DFT results

Within transition-state theory on rev-vdW-DF2//r2SCAN+rVV10, the reaction O-[C4H11Si]* + MoCl5 → O-MoCl4* + [C4H11Si]Cl at a full inhibitor layer of butylsilane (bound by SiH3(nBu) + H* → SiC4H11* + H2; 2.7 per nm²) on amorphous Al2O3 with 7.2 OH per nm² (1.11 nm² cell, gas at 10 Pa) (remark: not checked against measurements; an unconfirmed saddle; one patch of a glass that a learned potential made; the separated products may be too high; the slab has a lower form; with estimated vibrations) is found to have a log10 of the net rate per site in s⁻¹, ignoring competing reactions (250 °C) of 0.0, a log10 of the net rate per site in s⁻¹, ignoring competing reactions (400 °C) of -0.4 and a log10 of the net rate per site in s⁻¹, ignoring competing reactions (550 °C) of -0.5.
The reaction MoOF4 → MoOF3* + F* at a full inhibitor layer of aniline (bound by aniline → C6H6N* + ½ H2; 2.6 per nm²), less one molecule per cell, on bare Mo(110) slab (lateral cell area 1.54 nm², under 10 Pa of gas) was studied in transition-state theory on optB88-vdW//r2SCAN+rVV10 (remark: not checked against measurements; from a constrained structure, not a true saddle; its electronic state is in doubt; the product can fall back, so it assumes a further step that takes 1 s; with estimated vibrations), where its log10 of the net rate per site in s⁻¹, ignoring competing reactions (250 °C) equals 1.7, its log10 of the net rate per site in s⁻¹, ignoring competing reactions (400 °C) equals 1.3 and its log10 of the net rate per site in s⁻¹, ignoring competing reactions (550 °C) equals 1.1.
The reaction SiMe(NMe2)3 → C7H20N3Si* + H* (by C-H scission; SiMe(NMe2)3 = tris(dimethylamino)(methyl)silane) on bare Cu(111) slab (lateral cell area 0.88 nm², under 10 Pa of gas) was studied in transition-state theory on r2SCAN+rVV10 (remark: this method missed its lab check on sticking probabilities; assumes that the H is carried off), where its log10 of the net rate per site in s⁻¹, ignoring competing reactions (150 °C) equals 0.3, its log10 of the net rate per site in s⁻¹, ignoring competing reactions (250 °C) equals -0.1, its log10 of the net rate per site in s⁻¹, ignoring competing reactions (350 °C) equals -0.3 and its log10 of the net rate per site in s⁻¹, ignoring competing reactions (450 °C) equals -0.5.
The reaction O-H* + RuCp2 → O-Ru(C5H5)* + CpH (RuCp2 = bis(cyclopentadienyl)ruthenium) at a full inhibitor layer of butylphosphonic acid (bound by BuPO3H2 + OH* → PC4H10O3* + H2O; 0.7 per nm²) on methylated amorphous SiO$_{2}$ with 2.8 × 10¹⁴ Si-CH$_{3}$/cm² and 1.4 × 10¹⁴ OH/cm² (SiOCH model) (lateral cell area 1.45 nm², under 10 Pa of gas) was studied in transition-state theory on HSE06-D3(BJ)//r2SCAN+rVV10 (remark: not checked against measurements; one patch of a glass that a learned potential made; the slab may have a lower form; with estimated vibrations), where its log10 of the net rate per site in s⁻¹, ignoring competing reactions (150 °C) equals -26.0, its log10 of the net rate per site in s⁻¹, ignoring competing reactions (250 °C) equals -20.2 and its log10 of the net rate per site in s⁻¹, ignoring competing reactions (350 °C) equals -16.3.
The reaction Hf(OtBu)4 → Hf(OtBu)3* + OtBu* (Hf(OtBu)4 = tetrakis(tert-butoxo)hafnium) at a full inhibitor layer of butylphosphonic acid (bound by BuPO3H2 → PC4H10O3* + ½ H2; 5.7 per nm²) on bare Ru(0001) (1.57 nm² cell, gas at 10 Pa) was studied in transition-state theory on r2SCAN+rVV10 (remark: not checked against measurements; a surface atom is drawn up, over an unknown barrier; from a constrained structure, not a true saddle; the final products' energy is unknown; the reference layer relaxed to a lower form; with estimated vibrations), where its log10 of the net rate per site in s⁻¹, ignoring competing reactions (150 °C) equals -83.3, its log10 of the net rate per site in s⁻¹, ignoring competing reactions (250 °C) equals -68.4 and its log10 of the net rate per site in s⁻¹, ignoring competing reactions (350 °C) equals -58.2.
The reaction [C5H7O2]* + Ru(tmm)(CO)3 → [C5H7O2]Ru(tmm)(CO)2* + CO (Ru(tmm)(CO)3 = tricarbonyl(trimethylenemethane)ruthenium) at a full inhibitor layer of acetylacetone (enol) (bound by Hacac + OH* → C5H7O2* + H2O; 3.1 per nm²) on amorphous Ta$_{2}$O$_{5}$ surface bearing 4.7 OH groups per nm² (lateral cell area 1.27 nm², under 10 Pa of gas) was studied in transition-state theory on optB88-vdW//r2SCAN+rVV10 (remark: not checked against measurements; an unconfirmed saddle; one patch of a glass that a learned potential made; the slab has a lower form; with estimated vibrations), where its log10 of the net rate per site in s⁻¹, ignoring competing reactions (150 °C) equals -16.6, its log10 of the net rate per site in s⁻¹, ignoring competing reactions (250 °C) equals -13.6 and its log10 of the net rate per site in s⁻¹, ignoring competing reactions (350 °C) equals -11.5.
The reaction Hf(OtBu)4 → Hf(OtBu)3* + OtBu* (Hf(OtBu)4 = tetrakis(tert-butoxo)hafnium) at a full inhibitor layer of trimethoxy(propyl)silane (bound by Si(nPr)(OMe)3 → SiC5H13O2* + CH2O* + ½ H2; 2.0 per nm²) on bare W(110) slab (lateral cell area 1.48 nm², under 10 Pa of gas) was studied in transition-state theory on r2SCAN+rVV10 (remark: not checked against measurements; from a constrained structure, not a true saddle; the final products' energy is unknown; the inhibitors move aside, over an unknown barrier; with estimated vibrations), where its log10 of the net rate per site in s⁻¹, ignoring competing reactions (150 °C) equals -48.3, its log10 of the net rate per site in s⁻¹, ignoring competing reactions (250 °C) equals -40.5 and its log10 of the net rate per site in s⁻¹, ignoring competing reactions (350 °C) equals -35.2.
The reaction Mo(CO)5* + H2 → Mo(CO)5(H2) (which leaves the surface) on AlN(0001), with NH2 on three in four of the top Al atoms and NH3 on the rest, carrying the product of Mo(CO)6 → Mo(CO)5* + CO (lateral cell area 1.00 nm², under 10 Pa of gas) was studied in transition-state theory on ωB97M-V//r2SCAN+rVV10 (remark: not checked against measurements; the polar slab has an unscreened field), where its log10 of the net rate per site in s⁻¹, ignoring competing reactions (150 °C) equals -6.1, its log10 of the net rate per site in s⁻¹, ignoring competing reactions (250 °C) equals -4.1, its log10 of the net rate per site in s⁻¹, ignoring competing reactions (350 °C) equals -2.7 and its log10 of the net rate per site in s⁻¹, ignoring competing reactions (450 °C) equals -1.7.
The reaction Si-H* + Si2Cl6 → Si-Si(SiCl3)Cl2* + HCl on H-terminated Si(100)-(2×1), one H per surface dimer atom (lateral cell area 1.18 nm², under 10 Pa of gas) was studied in transition-state theory on r2SCAN+rVV10 (remark: this method missed its lab check on sticking probabilities; with estimated vibrations), where its log10 of the net rate per site in s⁻¹, ignoring competing reactions (150 °C) equals -17.8, its log10 of the net rate per site in s⁻¹, ignoring competing reactions (250 °C) equals -14.6, its log10 of the net rate per site in s⁻¹, ignoring competing reactions (350 °C) equals -12.3 and its log10 of the net rate per site in s⁻¹, ignoring competing reactions (450 °C) equals -10.7.
The reaction Ru(dmbd)(CO)3 → Ru(dmbd)(CO)2* + CO (Ru(dmbd)(CO)3 = tricarbonyl(2,3-dimethylbutadiene)ruthenium) on amorphous TiO$_{2}$ surface bearing 4.1 OH groups per nm² (lateral cell area 1.46 nm², under 10 Pa of gas) was studied in transition-state theory on r2SCAN+rVV10 (remark: this method missed its lab check on sticking probabilities; one patch of a glass that a learned potential made; with estimated vibrations), where its log10 of the net rate per site in s⁻¹, ignoring competing reactions (150 °C) equals -11.0, its log10 of the net rate per site in s⁻¹, ignoring competing reactions (250 °C) equals -9.1, its log10 of the net rate per site in s⁻¹, ignoring competing reactions (350 °C) equals -7.8 and its log10 of the net rate per site in s⁻¹, ignoring competing reactions (450 °C) equals -6.9.
The reaction O-H* + MoO2Cl2 → O-MoO2Cl* + HCl at a full inhibitor layer of acetylacetone (enol) (bound by Hacac + OH* → C5H7O2* + H2O; 3.0 per nm²), less one molecule per cell, on hydroxylated m-ZrO$_{2}$(-111) with 4.5 × 10¹⁴ bridging OH/cm² (lateral cell area 1.33 nm², under 10 Pa of gas) was studied in transition-state theory on HSE06-D3(BJ)//r2SCAN+rVV10 (remark: not checked against measurements; from a constrained structure, not a true saddle; the reference layer relaxed to a lower form; with estimated vibrations), where its log10 of the net rate per site in s⁻¹, ignoring competing reactions (250 °C) equals 4.2, its log10 of the net rate per site in s⁻¹, ignoring competing reactions (400 °C) equals 4.2 and its log10 of the net rate per site in s⁻¹, ignoring competing reactions (550 °C) equals 4.1.
The reaction Mo(MeCp)(CO)2(NO) → O* + C8H7MoNO2* (Mo(MeCp)(CO)2(NO) = dicarbonyl(methylcyclopentadienyl)(nitrosyl)molybdenum) at a full inhibitor layer of acetic acid (bound by AcOH → C2H3O2* + ½ H2; 5.6 per nm²), less one molecule per cell, on clean TiN(100) (lateral cell area 1.78 nm², under 10 Pa of gas) was studied in transition-state theory on rev-vdW-DF2//r2SCAN+rVV10 (remark: not checked against measurements; its electronic state is in doubt; with estimated vibrations), where its log10 of the net rate per site in s⁻¹, ignoring competing reactions (150 °C) equals 0.6, its log10 of the net rate per site in s⁻¹, ignoring competing reactions (250 °C) equals -0.2 and its log10 of the net rate per site in s⁻¹, ignoring competing reactions (350 °C) equals -1.0.
Within transition-state theory on HSE06-D3(BJ)//r2SCAN+rVV10, the reaction O-H* + SiMe3(NMe2) → O-SiMe3* + HNMe2 (SiMe3(NMe2) = (dimethylamino)trimethylsilane) on GaN(0001), with OH on three in four of the top Ga atoms and H2O on the rest (1.05 nm² cell, gas at 10 Pa) (remark: r2SCAN+rVV10 missed its lab check on sticking probabilities; the polar slab has an unscreened field; the saddle may be that of another motion; the slab has a lower form; with estimated vibrations) is found to have a log10 of the net rate per site in s⁻¹, ignoring competing reactions (150 °C) of -15.2, a log10 of the net rate per site in s⁻¹, ignoring competing reactions (250 °C) of -13.3, a log10 of the net rate per site in s⁻¹, ignoring competing reactions (350 °C) of -11.9 and a log10 of the net rate per site in s⁻¹, ignoring competing reactions (450 °C) of -10.9.
The reaction MoCl5 → MoCl4* + Cl* at a full inhibitor layer of acetylacetone (enol) (bound by Hacac → C5H7O2* + ½ H2; 2.4 per nm²) on bare Pt(111) slab (lateral cell area 1.67 nm², under 10 Pa of gas) was studied in transition-state theory on r2SCAN+rVV10 (remark: not checked against measurements; a higher saddle may lie on the way; a surface atom is drawn up, over an unknown barrier; an unconfirmed saddle; the inhibitors move aside, over an unknown barrier; the product can fall back, so it assumes a further step that takes 1 s; with estimated vibrations), where its log10 of the net rate per site in s⁻¹, ignoring competing reactions (250 °C) equals -16.1, its log10 of the net rate per site in s⁻¹, ignoring competing reactions (400 °C) equals -15.5 and its log10 of the net rate per site in s⁻¹, ignoring competing reactions (550 °C) equals -15.2.
The reaction O-H* + Hf(NMe2)4 → O-Hf(NMe2)3* + HNMe2 (Hf(NMe2)4 = tetrakis(dimethylamido)hafnium) at a full inhibitor layer of aniline (bound by aniline + OH* → C6H6N* + H2O; 4.3 per nm²) on amorphous InGaZnO$_{4}$ surface bearing 6.9 OH groups per nm² (lateral cell area 1.16 nm², under 10 Pa of gas) was studied in transition-state theory on optB88-vdW//r2SCAN+rVV10 (remark: not checked against measurements; a higher saddle may lie on the way; may be too low, as electrons probably enter the slab's coarsely sampled conduction band; one patch of a glass that a learned potential made; the slab has a lower form; with estimated vibrations), where its log10 of the net rate per site in s⁻¹, ignoring competing reactions (150 °C) equals -37.2, its log10 of the net rate per site in s⁻¹, ignoring competing reactions (250 °C) equals -31.2 and its log10 of the net rate per site in s⁻¹, ignoring competing reactions (350 °C) equals -27.1.
Within transition-state theory on optB88-vdW//r2SCAN+rVV10, the reaction O-H* + Ru(EtCp)2 → O-Ru(EtCp)* + EtCpH (Ru(EtCp)2 = bis(ethylcyclopentadienyl)ruthenium) on amorphous HfO$_{2}$ surface bearing 6.7 OH groups per nm² (lateral cell area 1.19 nm², under 10 Pa of gas) (remark: r2SCAN+rVV10 missed its lab check on sticking probabilities; crowded by its periodic images; one patch of a glass that a learned potential made) is found to have a log10 of the net rate per site in s⁻¹, ignoring competing reactions (150 °C) of -12.5, a log10 of the net rate per site in s⁻¹, ignoring competing reactions (250 °C) of -7.1, a log10 of the net rate per site in s⁻¹, ignoring competing reactions (350 °C) of -5.5 and a log10 of the net rate per site in s⁻¹, ignoring competing reactions (450 °C) of -4.9.